DFT results

formula & symmetry & case & functional & remark & result \\
\hline
amorphous gallium zinc oxide with an atomic Ga:Zn ratio of 1:2 & - & H atom (neighbours Ga at 1.63 Å (which has 4 O), Zn at 1.76 Å (3 O); nearest O at 2.46 and 2.52 Å) at an O vacancy with one H 3.9 Å away (charge -1; as H on metal; the missing O was bonded to 1 Ga and 3 Zn; the metals nearest to the vacant site are Zn at 1.5 Å, Zn at 1.6 Å, Zn at 1.8 Å, Zn at 2.0 Å and Zn at 3.3 Å) & HSE06 on r2SCAN geometries & such values missed their lab check, which had only other elements; a learned potential made the glass; metals trap two of the electrons, and in HSE06 such forms are almost never as stable as charge +1 & quadrupole coupling C_Q of ²H 0.092 MHz; field-gradient asymmetry η 0.04 \\
an SnS-type monolayer of GeSe & - & at +2% strain along the zigzag axis with the other axis held, in a form that is relaxed from a start with the two planes slid opposite ways, and the metals close together between the chalcogens, on the polar form's lattice & r2SCAN+rVV10 & not checked against measurements & energy relative to the polar form -62.20 meV per 4-atom cell \\
bare GaAs(001)-β2(2×4) & - & reaction Zn(C2H5)2(g) → ZnC2H5* + C2H5* (dissociative adsorption; ZnC2H5 goes to the As atom and C2H5 to the Ga atom) at a threefold atom at the trench's edge and the dimer atom that it bears (bare Ga and bare As), in-plane supercell area 2.55 nm² & r2SCAN+rVV10 & - & length of the new Zn-As bond in the product 2.34 Å; length of the new C-Ga bond in the product 1.98 Å \\
4H-silicon carbide & - & magnesium–aluminum complex (Mg$_{\mathrm{Si}}$–Al$_{\mathrm{Si}}$), 4H polytype, charge 0, spin 3/2, on the hexagonal site of Si and the quasi-cubic site of Si, about Cs symmetry, nucleus: Mg with 4 C at 2.10 to 2.13 Å, part of the defect, 2.1 Å from the atom with the most spin & r2SCAN on HSE06 geometries & the isotropic part lacks core polarization & isotropic ²⁵Mg hyperfine coupling a 5.17 MHz; axial ²⁵Mg hyperfine coupling b (A∥ = a + 2b) -0.43 MHz \\
amorphous In-Zn oxide (In:Zn = 5:1) & - & O atom (bonded to 4 In; 3.55 Å from the defect) at an O vacancy (charge +2; the missing O was bonded to 3 In and 1 Zn; nearest metals In at 2.2 Å, In at 2.3 Å, Zn at 2.7 Å, In at 2.7 Å and In at 3.4 Å) & LAK on r2SCAN geometries & such values missed their lab check; a learned potential made the glass; the sign means little, as η is near 1 & quadrupole coupling C_Q of ¹⁷O -0.73 MHz \\
interstitial B near the interface of HfO2/SiO2 on Si(001) (model 2) & - & 0.0 Å into the amorphous SiO2 from interface 3, the second interface of SiO2 with HfO2, bonded to 2 O at charge +3, bonded to 2 Hf + 1 O at charge -1 & HSE06 hybrid DFT & one site in one model; its depth differs with its charge & net spin moment (charge state +3) 0.00 μB; length of the B atom's shortest bond, to O (charge state +3) 1.231 Å; intrinsic atomic orbital (IAO) charge of the B atom (charge state +3) 0.79 e \\
half-monolayer (2×1) phase of O in triply coordinated sites on W(110) & - & O atom (in O2Ru; bonded to Ru, and to 3 W of the surface) of reacted RuO4 (split into O2Ru (on W) and 2 × O (on W)), adsorbate coverage of 0.88 per nm² & r2SCAN ΔSCF on r2SCAN+rVV10 geometries & not checked against measurements; other products may be lower & core-level O 1s binding-energy shift (relative to O bonded to Ru in gaseous RuO4, after adding the adsorbate-free surface's work function) -3.63 eV; initial-state part of the O 1s shift (relative to O bonded to Ru in gaseous RuO4, after adding the adsorbate-free surface's work function) -0.82 eV; final-state (screening) part of the O 1s shift (relative to O bonded to Ru in gaseous RuO4, after adding the adsorbate-free surface's work function) -2.81 eV \\
Ag at an Ir site in a-Ir$_{45}$Ta$_{55}$ & - & site average & PBEsol on r2SCAN geometries & not checked against measurements; a learned potential made the glass; only 2 sites gave a value; sites were chosen for an easy hop of the host's atom & binding energy to a neighbouring Ir vacancy (positive if they attract) 0.01 eV; barrier to hop into a neighbouring Ir vacancy 0.79 eV \\
bare β-Si3N4(0001) & - & surface Si atom (bonded to 3 N and H; 0.4 Å below the adsorbate-free surface's top heavy atom; one of 2 alike) beside reacted B2H6 (split into B2H5 (on N and Si) and H (on Si)), coverage 0.67 per nm² & PBEsol ΔSCF on r2SCAN+rVV10 geometries & its lab check passed, but had no case like this; the surface is metastable, as it has a lower form; other products may be lower & core-level Si 2p3/2 binding energy (from the vacuum level of the adsorbate-free surface, calibrated to one measured line) 107.04 eV; core-level Si 2p3/2 binding-energy shift (relative to the substrate's own line) 0.31 eV \\
amorphous In-Zn oxide (In:Zn = 1:3) & - & Zn atom (bonded to 4 O; 2.64 Å from the defect) at interstitial H (charge -1; as a hydroxyl; nearest metals Zn at 2.5 Å, Zn at 2.6 Å, Zn at 2.7 Å, Zn at 2.7 Å and Zn at 2.8 Å) & r2SCAN meta-GGA & such values missed their lab check; a learned potential made the glass; it may ionize in a larger cell; metals trap two of the electrons, and in HSE06 such forms are almost never as stable as charge +1; includes a lasting rearrangement of the glass & quadrupole coupling C_Q of ⁶⁷Zn 14.6 MHz; field-gradient asymmetry η 0.85 \\
A-lanthanum oxide & - & silicon–nitrogen complex (Si$_{\mathrm{La}}$–N$_{\mathrm{O}}$), charge +2, at a 4-fold site of O, C1 symmetry, local vibrational mode: the highest of 5, shared by the defect's N and Si & r2SCAN meta-GGA & its lab check passed, but had no case like this & harmonic wavenumber 857 cm-1; harmonic wavenumber (³⁰Si in place of ²⁸Si at the defect's Si) 843 cm-1; harmonic wavenumber (¹⁵N in place of ¹⁴N at the defect's N) 856 cm-1; harmonic wavenumber (¹⁸O in place of ¹⁶O at an O 1.65 Å from the defect's Si) 840 cm-1 \\
second intermediate in the aqueous-phase oxidation of the Cd-S bond of Cd(OH)(H$_2$O)$_2$-SH by Br$_2$, with Cd(OH)(H$_2$O)$_2$-SH modelling CdS & - & 3 further explicit waters, etchant at 1 mol/L, multistep oxidation; at this point: with the bond whole and no new group other than water on the metal after the oxidant has split & B3LYP-D4/C-PCM & - & Cd-S distance (bond to the leaving group) 2.559 Å \\
breaking of the Si-Ge bond in a cluster model of SiGe, Si(GeH$_3$)(OH)F-GeH$_3$, on reaction with OH⁻ in the aqueous phase & - & 1 M etchant, 3 more waters treated explicitly, associative channel & LC-ωPBE-D3(BJ)/SMD//B3LYP-D4 & this method missed its lab check; ωB97M-V's barriers for Ge and SiGe are far above those from measured etch rates & Gibbs energy barrier at 25 °C (largest rise from the reactants or any minimum reached first) 41.9 kJ/mol; log10 of the Eyring rate per bond in s⁻¹ (25 °C, 1 mol/L of etchant) 5.5 \\
alpha-quartz GeO2 & P3121 & Al on Ge's site next to interstitial H, charge 0, C1 symmetry, local vibrational mode: the 3rd highest of 6, in a phonon gap & HSE06 at r2SCAN's lattice & its lab check passed, but had no case like this & harmonic wavenumber 680 cm-1 \\
palladium silicide (Pd$_2$Si) & P$\bar{6}$2m, hexagonal & cobalt-on-silicon substitution, lowest-energy inequivalent site & r2SCAN meta-GGA & not checked against measurements & solution energy (against bulk Co and bulk Si) 2.05 eV \\
Cu$_3$Al & Pmmn, orthorhombic & free-standing [100] NW (diameter 0.63 nm), a shorter than b, 11 atoms per repeat, as Al$_3$Cu$_8$, 300 K, current along the wire & PBEsol on rescaled r2SCAN geometries & not checked against measurements & ballistic conductance 4.68 G₀; ballistic conductance per cross-sectional area 1.15 ×10¹⁵ S/m²; ratio to the bulk's ballistic conductance per area 1.09; ratio to the bulk's conductivity (at the same constant relaxation time) 1.02 \\